[rev-vdW-DF2] the reaction Al(CH2CHCH2)Cl2* → AlCl2* + CH2CHCH2* on Al-terminated Ni2Al3(10-11): Al-C bond length in the transition state (breaking bond) = 2.89 angstrom, ν‡ (magnitude of the imaginary frequency, fixed slab) = 56 cm-1, E_ZPE(TS) − E_ZPE(IS) = -0.01 eV